First-principles data

Formula	Case	Theory	Remark	Result
the reaction Pt(Cp)* + O* → Pt* + cyclo[CH(O)CHCHCHCH]* on Pt(111)	-	r2SCAN+rVV10//rev-vdW-DF2	this method puts whole depositions too far uphill	energy change of the surface reaction, each species adsorbed on its own 0.17 eV
unterminated a-Al$_{2}$O$_{3}$ slab	etch step CH2F2(g) → CH2F (on 1 Al and 1 O) + F (on 1 Al) (CH2F2 breaking its C-F bond), 1.11 nm² cell	r2SCAN+rVV10	one patch of a glass that a learned potential made; charges from the smooth valence density	summed Bader partial charge of the atoms supplied by the gas (transition state) -0.16 e; summed Bader partial charge of the atoms supplied by the gas (after reaction, before product desorption) -0.30 e